Computed values

A missing gallium atom neighboring a substitutional germanium impurity at the gallium site in GaN (gallium nitride) (charge -1, spin 1/2, about Cs symmetry, nucleus: N with 4 Ga at 1.94 to 1.98 Å, 2.97 Å from the atom with the most spin, mean of 2 alike) was studied in PBEsol on HSE06 geometries, where its ¹⁴N Fermi contact hyperfine constant equals 3.18 MHz, its dipolar hyperfine coupling T of ¹⁴N (A∥ = A_iso + 2T) equals 2.00 MHz, its ¹⁴N nuclear quadrupole coupling constant equals 0.01 MHz and its N↑ − N↓ in the atom's Voronoi cell equals 0.037 electrons.
the gas-phase dissociative ionization e⁻ + CF3C≡CF → CF3 + C2F⁺ + 2 e⁻ (parent molecule: tetrafluoropropyne) was studied in r2SCAN-D4//ωB97X-D3(BJ), where its minimum energy thermochemically required for the reaction at 0 K equals 16.06 eV.